DFT results

1. Hf2Pd, slab model of the (100) surface, roughly 8 Å in thickness, outermost Pd sites occupied by Au: PBE work function 3.08 eV
2. YRh2Ge2 (100) surface [#139], film thickness 6.1 Å: PBEsol work function 4.26 eV